First-principles data

O-doped BP (F-43m, 6.25% of P sites substituted, 2.7×10²¹ cm⁻³) (ordered doping, neutral 3m-symmetry centers, lattice parameters constrained to undoped r2SCAN values, excluding spin-orbit coupling) was studied in LAK on r²SCAN geometries (remark: not checked against measurements), where its dopant-induced shift of the lowest split conduction-band-edge level in the minority spin channel equals -0.128 eV, its minority-spin spectral weight of the lowest CBM sublevel equals 60 %, its dopant-induced shift ΔE of the second-lowest sublevel of the minority-spin conduction-band edge equals 0.573 eV and its host CBM character of the second-lowest CBM-derived minority-spin level equals 33 %.
2H-phase MoTe₂ (P63/mmc) with 6.25% substitution of Br for Te (dopant density 1.6×10²¹ cm⁻³) (3D bulk layered phase, charge-neutral ordered dopants, undoped r2SCAN+rVV10 cell, dopant site with only a mirror plane (m), no spin-orbit) was studied in r²SCAN on r²SCAN+rVV10 geometries (remark: not checked against measurements; another form is close in energy, and other methods may prefer it; its carriers are neither clearly free nor bound; the conduction band edge is ill-defined), where its dopant-induced shift of the lowest split conduction-band-edge level in the minority spin channel equals -0.052 eV, its minority-spin spectral weight of the lowest CBM sublevel equals 43 %, its dopant-induced shift ΔE of the second-lowest sublevel of the minority-spin conduction-band edge equals 0.077 eV and its host CBM character of the second-lowest CBM-derived minority-spin level equals 42 %.
Within HSE06 on r²SCAN geometries, Sb-site-doped InSb (F-43m) with 9.0×10²⁰ N atoms per cm³ (6.25% of that sublattice) (periodic impurity array (q = 0), undoped r2SCAN+rVV10 latt. params., w/o SOC) (remark: not checked against measurements; the doped cell's gap is inverted; the doped cell is a semimetal) is found to have a ΔE of the lowest split CBM level (doped minus undoped) of -0.800 eV, a CB-edge spectral weight in the lowest split level of 69 %, a ΔE of the second-lowest split CBM level (doped minus undoped) of 1.457 eV and a spectral weight carried by the second-lowest level arising from the conduction-band-edge splitting of 25 %.
Within TASK on r²SCAN geometries, AlAs (F-43m) with Ge on 6.25% of the As sites (1.4×10²¹ cm⁻³) (periodic array of neutral dopants, at the undoped r2SCAN lattice, no spin-orbit coupling) (remark: not checked against measurements) is found to have a ΔE of the lowest split CBM level (doped minus undoped) of 0.062 eV, a CB-edge spectral weight in the lowest split level of 66 %, a ΔE of the second-lowest split CBM level (doped minus undoped) of 0.112 eV and a spectral weight carried by the second-lowest level arising from the conduction-band-edge splitting of 33 %.
Se-doped AlAs (F-43m, 6.25% of As sites substituted, 1.4×10²¹ cm⁻³) (neutral dopants arranged periodically, fixed undoped r2SCAN cell, without spin-orbit interaction) was studied in TASK on r²SCAN geometries (remark: not checked against measurements), where its ΔE of the lowest split CBM level (doped minus undoped) equals -0.296 eV, its CB-edge spectral weight in the lowest split level equals 33 %, its ΔE of the second-lowest split CBM level (doped minus undoped) equals -0.053 eV and its spectral weight carried by the second-lowest level arising from the conduction-band-edge splitting equals 67 %.
Zn₂SnO₄ (P₄₁₂₂) doped to 3.1×10²¹ cm⁻³ with Si on the Zn sublattice (12.5% of sites) (dopants: neutral and periodic, site neighbors: 4 O, lattice: undoped r2SCAN, site symmetry: 1, SOC: off) was studied in HSE06 on r²SCAN geometries (remark: not checked against measurements; the host is distorted throughout the cell; the conduction band edge is ill-defined), where its ΔE of the lowest split CBM level (doped minus undoped) equals -1.409 eV, its CB-edge spectral weight in the lowest split level equals 64 %, its ΔE of the second-lowest split CBM level (doped minus undoped) equals 1.051 eV and its spectral weight carried by the second-lowest level arising from the conduction-band-edge splitting equals 23 %.
Within HSE06 on r²SCAN+rVV10 geometries, 2H-phase MoTe₂ (P63/mmc) with 4.17% Ta-for-Mo substitution (dopant concentration 5.4×10²⁰ cm⁻³) (bulk layered structure, periodically repeated neutral impurities, r2SCAN+rVV10 lattice of the pure host, spin-orbit coupling not included) (remark: not checked against measurements) is found to have a ΔE of the lowest split CBM level (doped minus undoped) of 0.019 eV, a CB-edge spectral weight in the lowest split level of 89 %, a ΔE of the second-lowest split CBM level (doped minus undoped) of 0.095 eV and a spectral weight carried by the second-lowest level arising from the conduction-band-edge splitting of 8 %.
ZnO (P63mc) at a doping level of 2.6×10²¹ cm⁻³ (6.25% substitution of Zn by P) (neutral dopant array, unrelaxed cell (undoped r2SCAN lattice), site symmetry m, SOC off) was studied in LAK on r²SCAN geometries (remark: not checked against measurements), where its ΔE of the lowest split CBM level (doped minus undoped) equals -1.768 eV, its CB-edge spectral weight in the lowest split level equals 9 %, its ΔE of the second-lowest split CBM level (doped minus undoped) equals 0.524 eV and its spectral weight carried by the second-lowest level arising from the conduction-band-edge splitting equals 71 %.
Within LAK on r²SCAN geometries, S-doped 4H-SiC (P6₃mc, 1.56% of C sites substituted, 7.6×10²⁰ cm⁻³) (neutral charge state, periodic dopant images, hexagonal site coordinated by 4 Si, cell held at the pristine r2SCAN lattice, point symmetry m (Cs), SOC neglected) (remark: not checked against measurements; another form is close in energy, and other methods may prefer it) is found to have a ΔE of the lowest split CBM level (doped minus undoped) of -1.085 eV, a CB-edge spectral weight in the lowest split level of 11 %, a ΔE of the second-lowest split CBM level (doped minus undoped) of -0.051 eV and a spectral weight carried by the second-lowest level arising from the conduction-band-edge splitting of 74 %.
Within TASK on r²SCAN geometries, diamond (Fd-3m) with Al_C defects at a concentration of 2.8×10²¹ cm⁻³ (site fraction 1.56%) (neutral dopants arranged periodically, fixed undoped r2SCAN cell, without spin-orbit interaction) (remark: not checked against measurements; its carriers are neither clearly free nor bound) is found to have a ΔE of the lowest split CBM level (doped minus undoped) of 0.046 eV, a CB-edge spectral weight in the lowest split level of 47 %, a ΔE of the second-lowest split CBM level (doped minus undoped) of 0.145 eV and a spectral weight carried by the second-lowest level arising from the conduction-band-edge splitting of 45 %.
Within LAK on r²SCAN+rVV10 geometries, 2H-phase WS₂ (P63/mmc) with 4.17% Zr-for-W substitution (dopant concentration 7.7×10²⁰ cm⁻³) (bulk layered structure, periodically repeated neutral impurities, r2SCAN+rVV10 lattice of the pure host, spin-orbit coupling not included) (remark: not checked against measurements; its carriers just fill a band of the ordered array, and might be free in a random alloy) is found to have a ΔE of the lowest split CBM level (doped minus undoped) of -0.033 eV, a CB-edge spectral weight in the lowest split level of 19 %, a ΔE of the second-lowest split CBM level (doped minus undoped) of 0.029 eV, a spectral weight carried by the second-lowest level arising from the conduction-band-edge splitting of 35 %, a ΔE on doping (3rd-lowest sublevel of the split CB edge) of 0.098 eV and a share of spectral weight in the third-lowest sublevel of the split CBM of 40 %.
2H-phase MoS₂ (P63/mmc) with 3.12% Re-for-Mo substitution (dopant concentration 5.8×10²⁰ cm⁻³) (bulk layered structure, periodically repeated neutral impurities, r2SCAN+rVV10 lattice of the pure host, spin-orbit coupling not included) was studied in LAK on r²SCAN+rVV10 geometries (remark: not checked against measurements), where its doping-induced shift of the lowest majority-spin CBM sublevel equals -0.063 eV, its spectral weight carried by the lowest component of the split majority-spin conduction band edge equals 58 %, its doping-induced conduction band edge shift ΔEc for the second split level from the bottom (majority spin) equals -0.014 eV and its percentage spectral weight of the second-lowest split CBM level, majority-spin channel equals 35 %.